Simulation summary

The reaction OH* + H2O2 → OOH* + H2O (surface group's replacement) on hydroxylated bixbyite In2O3(111) with 3.4 bridging OH/nm² (1.78 nm² cell) was studied in rev-vdW-DF2//r2SCAN+rVV10 (remark: not checked against measurements; a higher saddle may lie on the way; the barrier may be largely the molecule's release from another site; the saddle may be that of another motion), where its ΔE‡ (from the adsorbed state) equals 0.44 eV, its relative energy of the transition state (zero = separated reactants) equals -0.88 eV, its reverse reaction barrier measured from an intermediate equals 0.09 eV and its ΔE‡_overall, largest rise from any state to a subsequent one, desorption step included equals 0.99 eV.
the reaction CH3CH2OH* → CH3CHOH* + H* on Ru(0001) precovered with 1.3 hfac per nm² (1.59 nm² cell, hfac: hexafluoroacetylacetonate) was studied in harmonic transition-state theory on rev-vdW-DF2 (remark: this method missed its lab check on clean surfaces' barriers; any barrier to entering the layer is left out), where its base-10 logarithm of the reaction probability per incident gas molecule at 300 °C, if not blocked by the layer equals -0.1.
Within transition-state theory with Eckart tunneling on r2SCAN-D4//ωB97X-D3(BJ), the gas-phase ligand exchange ZrF4 + SiCl4 → ZrClF3 + SiCl3F (remark: not checked against measurements; part of the path wasn't followed, so the barrier may be higher) is found to have a log10 of the high-pressure-limit rate constant (cm³ molecule⁻¹ s⁻¹) at 100 °C of -21.3, a log10 of the high-pressure-limit rate constant (cm³ molecule⁻¹ s⁻¹) at 200 °C of -19.9, a log10 of the high-pressure-limit rate constant (cm³ molecule⁻¹ s⁻¹) at 300 °C of -18.9 and a log10 of the high-pressure-limit rate constant (cm³ molecule⁻¹ s⁻¹) at 400 °C of -18.2.
Within r2SCAN+rVV10, the etch step *InCl2 + Cl2(g) → *InCl2-Cl + Cl (on 1 As and 1 In), where Cl is shared with In (Cl2 splitting its Cl-Cl bond; once the site has reacted with 2 Cl2) on bare In0.5Ga0.5As(110) (1.46 nm² cell) (remark: not checked against measurements; the alloy is an ordered stand-in) is found to have a ΔE_rxn for the same dissociation from isolated reactants to the lowest-energy product located (not necessarily the bonding shown in the equation) of -2.77 eV.
Within HSE06 ΔSCF on r2SCAN+rVV10 geometries, a Si atom (in SiH3; bonded to 3 H, and to S of the surface) of the adsorbed product of the step S-H* + SiH3(NiPr2) → S-SiH3* + HNiPr2 on zinc-blende ZnS(110), with one H2S for each top Zn, a third of them split into SH and H (coverage 0.82 per nm²) (remark: not checked against measurements; the surface is metastable, as it has a lower form; the product may have lower forms) is found to have a Si 2p3/2 core-electron binding energy shift (ΔCEBE) relative to Si attached to 3 H and N in an isolated SiH3(NiPr2) molecule of -0.96 eV.
Within HSE06 hybrid DFT, Si on N's site next to interstitial H in β-Si3N4 (P63/m) (on the N site with 3 Si neighbours at a mean 1.74 Å, net spin 0 μB at charge +2 and 1 μB at charge +1, in a metastable form at charge +2) (remark: one charge is never the lowest (negative U); the pair isn't bound at some charges; such barriers missed their lab check, and real ones can be far lower) is found to have a Marcus barrier for electron capture in charge state +2 of 1.17 eV, a classical thermal barrier for hole capture from the 1D configuration-coordinate model, starting charge state +1 of 0.00 eV and a Marcus-theory energy barrier to hole capture, initial charge +1 of 0.00 eV.
Within DFT (PBEsol), O diffusion along the coincidence interface of Ir(111) with Ta-terminated WC-type TaN(0001) (matched at 16:13 surface cells, rotated by 13.9°, TaN strained by 2.7% and 2.7%) (remark: the same calculation in r2SCAN missed its lab check; an idealized interface) is found to have an E_a along [-101], with any defect formation energy included of 2.69 eV, an E_a along [1-21], with any defect formation energy included of 2.69 eV, an activation energy in the easiest direction minus the bulk value of 0.04 eV and a lowest grain-boundary diffusion activation energy relative to bulk, including the segregation energy of -4.52 eV.
Within ωB97X-D3(BJ), the exchange reaction RhF6(g) + AlI3(g) → RhF5I(g) + AlFI2(g) is found to have a r(Al–F) for the bond formed in the second product of 1.64 Å, a second-product Mayer bond order for the newly created Al–F bond of 1.14 and a q(Al) (Hirshfeld, second product) of 0.50 e.
the gas-phase dissociative ionization e⁻ + HfCl2(NMe2) → HfCl2 + NMe2⁺ (rearranged) + 2 e⁻ was studied in CCSD(T)//ωB97X-D3(BJ) (remark: not checked against measurements; spin-contaminated), where its thermodynamic energy threshold E_thr at 0 K equals 9.84 eV.
Within r2SCAN meta-GGA, the 14 O atoms (those within 4 Å of the defect) at an O vacancy holding one H (charge -1; as H on metal; the missing O was bonded to 1 Ga and 2 Zn; nearest metals Zn at 1.6 Å, Ga at 1.7 Å, Zn at 2.1 Å, Zn at 3.2 Å and Ga at 3.3 Å) in amorphous In-Ga-Zn-O (In:Ga:Zn = 1:1:2) (remark: not checked against measurements; a learned potential made the glass; it may ionize in a larger cell; metals trap two of the electrons, and in HSE06 such forms are almost never as stable as charge +1; without the cell's charged background, about 0.2 eV higher per unit of positive charge) is found to have an initial-state ⟨E_B(defect) − E_B(no defect)⟩ for the O 1s level of the same atoms of -0.13 eV.
the gas-phase dissociative ionization e⁻ + Zn(SMe) → Zn + SMe⁺ (rearranged) + 2 e⁻ was studied in CCSD(T)//ωB97X-D3(BJ) (remark: not checked against measurements), where its thermodynamic energy threshold E_thr at 0 K equals 8.83 eV.
Within r2SCAN meta-GGA, an added Co atom in a-Zr2Al2O7 (charge 0, mean over cells) (remark: a learned potential made the glass; charge or spin leaves the guest in some cells) is found to have a q_Bader(Co) at the starting point of migration of 0.66 e, a net magnetic moment (spin) before the hop of 2 μB, a nearest-neighbor distance of Co in the initial state of migration of 1.96 Å and a deformation energy of the glass, initial site of the hop of 1.32 eV.
Within transition-state theory with Eckart tunneling on PBE0-D3(BJ)//ωB97X-D3(BJ), the exchange reaction WH3F3(g) + SiH4(g) → WH4F2(g) + SiH3F(g) (remark: not checked against measurements) is found to have a log10 of the high-pressure-limit rate constant (cm³ molecule⁻¹ s⁻¹) at 100 °C of -19.3, a log10 of the high-pressure-limit rate constant (cm³ molecule⁻¹ s⁻¹) at 200 °C of -18.1, a log10 of the high-pressure-limit rate constant (cm³ molecule⁻¹ s⁻¹) at 300 °C of -17.3 and a log10 of the high-pressure-limit rate constant (cm³ molecule⁻¹ s⁻¹) at 400 °C of -16.7.
A Si atom (bonded to 3 O and C) of intact adsorbed (3-aminopropyl)triethoxysilane on non-crystalline SiO2 carrying 4.1 fluorine atoms per nm² of surface (coverage 0.69 per nm²) was studied in HSE06 ΔSCF on r2SCAN+rVV10 geometries (remark: its lab check passed, but had no case like this; one small patch, and a learned potential made the glass; the surface is metastable, as it has a lower form), where its Si 2p3/2 core ionization energy (relative to the vacuum level of the surface with no adsorbate, calibrated using one experimental peak) equals 107.61 eV and its Si 2p3/2 CLS relative to the substrate component equals -1.96 eV.
the reactant complex of the gas-phase abstraction Pt(acac)2 + O → Pt(CH3C(O)CHC(CH2)O)(acac) + OH (triplet; acac: acetylacetonate) was studied in ωB97M-V//ωB97X-D3(BJ) (remark: not checked against measurements), where its ΔH(298 K) relative to separated reactants equals -21.6 kJ/mol.
A Zr_Al-N_O pair in α-Al2O3 (charge -1, spin 1/2, about C1 symmetry, nucleus: Zr with 1 N at 2.06 Å and 5 O at 2.07 to 2.22 Å, part of the defect and with the most spin) was studied in DD-PBE0 on HSE06 geometries (remark: hardly checked against measurements for such a metal; the orbital term is left out, and may be large; the isotropic part lacks core polarization), where its Zr-91 spin-dipolar hyperfine constant A_dip (A∥ = A_iso + 2A_dip) equals 26.2 MHz.
Within r2SCAN meta-GGA, B diffusion along the Σ19 (116)[1-10] symmetric tilt grain boundary in bcc W (remark: this method missed its lab check; may depend on the cell's width) is found to have an E_a along [33-1], with any defect formation energy included of 3.86 eV, an activation energy in the easiest direction minus the bulk value of -0.18 eV and a lowest grain-boundary diffusion activation energy relative to bulk, including the segregation energy of -4.31 eV.
beryllium-doped ZrO2 in the polar Pca2_1 phase, Be on 3.12% of cation sites with compensating V_O on 1.56% of O sites ((001) film at 0% biaxial strain, one quasi-random Zr31BeO63 cell, lowest unconstrained path found for polarization reversal in 32 formula units) was studied in HSE06 on r2SCAN+rVV10 geometries, where its calculated band gap E_g (at the transition state) equals 5.58 eV.
a free-standing (112) film of 8 cation layers cut from tetragonal (P42/nmc) ZrO2 (indexed on a 3.6 × 3.6 × 5.2 Å cell, with 3 HCl taken up on each face per 37 Å² cell) was studied in r2SCAN+rVV10 (remark: not checked against measurements; the bare film is only metastable; it may have no barrier to the lower form; sensitive to the arrangement of H; only metastable), where its shift in bulk-based ionization potential from the bare-slab value (averaged over both surfaces) equals 1.70 eV.
A C atom (in CHO2; bonded to H and 2 O) of reacted HCOOH (split into CHO2 (on Ga) and H (on N)) on bare GaN(10-10) surface (coverage 1.01 per nm²) was studied in HSE06 ΔSCF on r2SCAN+rVV10 geometries (remark: its lab check passed, but had no case like this; other products may be lower; less sure, as electrons probably drifted into a level that the hole pulls down), where its C 1s core ionization energy (relative to the vacuum level of the surface with no adsorbate, calibrated using one experimental peak) equals 293.93 eV.
SiCl3F* → SiCl2F* + Cl* on Co/Si-terminated CoSi2(110) was studied in optB88-vdW//rev-vdW-DF2 (remark: the same calculation in rev-vdW-DF2 missed its lab check), where its intrinsic activation energy of the surface step, from the adsorbed reactant equals 0.53 eV and its E_a,app (from the gas-phase reactant) equals 0.01 eV.
Within PBEsol on HSE06 geometries, an O vacancy with added N (charge -1; at the interface; nearest its centre are N at 0.0 Å, Si at 1.7 Å and Ga at 1.9 Å) in a stack of a-SiO2-coated a-InGaZnO4 (remark: atoms' shifts narrowly missed their lab check; one small model of the interface; includes a wider rearrangement of the stack) is found to have a defect-induced initial-state Si 2p core-level shift for one atom 3.6 Å from the defect center of -0.26 eV, an initial-state contribution to the defect-induced O 1s binding-energy shift ΔE_B of an individual atom 3.6 Å from the defect center (algebraically lower of 2 distinct shifts at that distance) of -0.45 eV and an initial-state contribution to the defect-induced O 1s binding-energy shift ΔE_B of an individual atom 3.6 Å from the defect center (algebraically higher of 2 distinct shifts at that distance) of 0.12 eV.
Within HISS, an unsaturated bond on a Ge atom bonded to three O atoms, close to the interface of GeO2 on Ge(111) (5.9 Å into the amorphous GeO2 from interface 2, Fermi level at the VBM of Ge, against H2 molecules) (remark: one site in one model; its depth differs with its charge; not checked against measurements) is found to have a formation energy of the charge state +1 defect from the hydrogen-passivated site of 1.02 eV.
An O atom (bonded to 2 In and 1 Ga; to 3 In and 1 Ga without the defect; 3.84 Å from the defect) at an O vacancy (charge +2; the missing O was bonded to 2 In, 1 Ga and 1 Zn; nearest metals In at 2.3 Å, In at 2.3 Å, Ga at 2.3 Å, Zn at 2.4 Å and Ga at 3.6 Å) in amorphous In-Ga-Zn oxide (In:Ga:Zn = 3:2:1) was studied in r2SCAN meta-GGA (remark: such values missed their lab check; a learned potential made the glass; includes a lasting rearrangement of the glass), where its electric quadrupole coupling constant C_Q of the O-17 nucleus equals 3.86 MHz and its quadrupolar asymmetry equals 0.69.